Calculated properties

wurtzite BeS (P63mc) (at 4.5 GPa) was studied in DFT (PBEsol), where its lowest zone-centre optic mode frequency (negative when imaginary) equals 153.4 cm⁻¹, its lattice thermal conductivity (κxx + κyy + κzz)/3 at 300 K equals 204.2 W/m-K, its basal-plane (⊥ c) lattice thermal conductivity at T = 300 K equals 211.9 W/m-K, its κL,c(300 K) equals 188.7 W/m-K and its directionally averaged lattice thermal conductivity at 300 K without isotope scattering equals 232.9 W/m-K.

Within DFT (PBEsol), KRhSSe (R3m) is found to have an electron band mass of 0.37 m_e.

the Zr-Rh-Ga compound Zr4RhGa (I422) was studied in hybrid DFT (HSE06), where its calculated energy gap equals 0.00 eV.

Within PET-OMAD-S (machine-learned potential), the Ta-Ti-Ru compound TaTiRu6 (P4/mmm) is found to have a mean atomic volume of 14.0 Å³/atom.

Within DFT (PBEsol), V6PtGa (Pm-3) (remark: without LO-TO splitting) is found to have a top zone-centre optical mode of 273 cm⁻¹.

vanadium platinum silicide (VPtSi) (P63/mmc) was studied in DFT (r2SCAN), where its N(E) within ~0.2 eV of EF equals 0.491 states/eV per atom, its spin polarization ratio near the Fermi energy equals 34.87 % and its largest atomic spin magnetic moment equals 2.197 μB.

HfZr2GeO8 (Cmm2) was studied in DFT (PBEsol), where its mean atomic volume equals 11.8 Å³/atom.

Cs3RbLi2P2 (Pm) (-1.5% uniaxial strain along [100]) was studied in TASK, where its calculated energy gap equals 2.60 eV.